Computed values

Q: What does r2SCAN give for tetragonal Ti2Ag (I4/mmm)?
A: The shear modulus is 49 GPa and the Young's modulus is 130 GPa.

Task: estimate the r2SCAN result for tetragonal VZnAl2 (I4/mmm).
Answer: shear modulus 89 GPa and Young's modulus 215 GPa

Q: What does r2SCAN+U give for orthorhombic CaCo2O4 (Pmmn)?
A: The shear modulus is 79 GPa and the Young's modulus is 204 GPa.

Q: What does r2SCAN give for tetragonal Ba4InBi4 (P42/nmc)?
A: The shear modulus is 12 GPa and the Young's modulus is 31 GPa.

Task: estimate the r2SCAN+rVV10 result for rhombohedral ordered ZnTe0.25S0.75 (R3m).
Answer: shear modulus 32 GPa and Young's modulus 83 GPa

Q: What does r2SCAN give for hexagonal SmPd2Ga3 (P6/mmm)?
A: The shear modulus is 59 GPa and the Young's modulus is 153 GPa.

Task: estimate the r2SCAN+rVV10 result for CuAu-type In0.5Ga0.5As.
Answer: shear modulus 36 GPa and Young's modulus 92 GPa

Q: What does r2SCAN+rVV10 give for Sr3Se2S (Cc)?
A: The shear modulus is 4 GPa and the Young's modulus is 11 GPa.

Q: What does r2SCAN give for tetragonal Hf2Co (I4/mcm)?
A: The shear modulus is 41 GPa and the Young's modulus is 111 GPa.

Q: What does r2SCAN give for Zn2OSe (I-42d)?
A: The shear modulus is 35 GPa and the Young's modulus is 95 GPa.

Task: estimate the r2SCAN+rVV10 result for orthorhombic Sr3AlSb3 (Cmce).
Answer: shear modulus 21 GPa and Young's modulus 54 GPa

Task: estimate the r2SCAN result for PtCu7 (Fm-3m).
Answer: shear modulus 67 GPa and Young's modulus 178 GPa

Task: estimate the r2SCAN result for rhombohedral Sr4Se3 (R-3m).
Answer: shear modulus 19 GPa and Young's modulus 48 GPa

Q: What does r2SCAN+rVV10 give for HgTeI (C2/m)?
A: The shear modulus is 8 GPa and the Young's modulus is 20 GPa.

Task: estimate the r2SCAN result for rhombohedral YCu3Se3 (R-3).
Answer: shear modulus 27 GPa and Young's modulus 71 GPa

Task: estimate the r2SCAN result for KLi2As (Pmmn).
Answer: shear modulus 14 GPa and Young's modulus 35 GPa

Q: What does r2SCAN+D4 give for monoclinic ordered Hf0.5Zr0.5S3 (Pm)?
A: The shear modulus is 25 GPa and the Young's modulus is 62 GPa.

Task: estimate the r2SCAN result for tetragonal Cu2ZnGeTe4 (I-42m).
Answer: shear modulus 26 GPa and Young's modulus 68 GPa

Task: estimate the r2SCAN+U result for hexagonal BaSr3Mn4O12 (P-6m2).
Answer: shear modulus 79 GPa and Young's modulus 199 GPa

Task: estimate the r2SCAN+rVV10 result for monoclinic Li2ZnSnSe4 (Pc).
Answer: shear modulus 16 GPa and Young's modulus 42 GPa

Task: estimate the r2SCAN result for orthorhombic GdIrGe2 (Immm).
Answer: shear modulus 61 GPa and Young's modulus 159 GPa

Q: What does r2SCAN+rVV10 give for monoclinic Ge3As2P (C2/m)?
A: The shear modulus is 26 GPa and the Young's modulus is 62 GPa.

Task: estimate the r2SCAN result for orthorhombic BaIn2Te4 (Cccm).
Answer: shear modulus 13 GPa and Young's modulus 32 GPa

Task: estimate the r2SCAN+U result for monoclinic Mn2V3O8 (C2/m).
Answer: shear modulus 48 GPa and Young's modulus 131 GPa

Task: estimate the r2SCAN result for rhombohedral Ac2S3 (R-3c).
Answer: shear modulus 18 GPa and Young's modulus 47 GPa

Task: estimate the r2SCAN+rVV10 result for orthorhombic Zr2PtSi2 (Immm).
Answer: shear modulus 107 GPa and Young's modulus 267 GPa

Q: What does r2SCAN give for monoclinic Ho2V2C3 (C2/m)?
A: The shear modulus is 101 GPa and the Young's modulus is 247 GPa.

Task: estimate the r2SCAN+U result for CrTi2O6 (C2/m).
Answer: shear modulus 109 GPa and Young's modulus 281 GPa

Task: estimate the r2SCAN result for tetragonal CaPr2Si2 (P4/mbm).
Answer: shear modulus 47 GPa and Young's modulus 112 GPa

Task: estimate the r2SCAN result for TaCuAl (Amm2).
Answer: shear modulus 112 GPa and Young's modulus 280 GPa

Task: estimate the r2SCAN result for orthorhombic TiFe6Ga6 (Immm).
Answer: shear modulus 76 GPa and Young's modulus 190 GPa

Q: What does r2SCAN give for rhombohedral DyAgO2 (R-3m)?
A: The shear modulus is 31 GPa and the Young's modulus is 85 GPa.